First-principles data

Compound & Space group & Case & Method & Work function φ [eV] & observed \\
\hline
HfVS4 & C2/m & sheet, 1 layer & r2SCAN+D3(BJ) & 6.1 & - \\
ZrGe (zirconium germanide) & P6_3/mmc & (10-10) facet, 6.6 Å film & PBE & 4.2 & - \\
Nb2AsP & Imm2 & (100) surface, 10.0 Å film & PBEsol & 4.6 & - \\
C54-Si2Ti & - & (010) facet, 10.2 Å film & PBE & 4.6 & Si2Ti (Fddd): work function 3.95 eV \\